Calculated properties

ordered ScIn0.5Al0.5O3 in No. 146, ε_biax = +2% in the (0001) plane, all other strains zero by GGA-PBE → mean distance to the closest neighbouring atom 2.027 Å, shortest Al–X distance (X in the first shell) 1.950 Å, longest Al–X distance (X = first-shell neighbor) 2.033 Å
Ca3ZnO4 in No. 44 by SCAN → calculated lowest direct bandgap 2.696 eV